formula; space group; functional; calculated smallest valence-to-conduction band gap at the same k-point [eV]
Cd5BeTe6; No. 146; HSE06; 1.830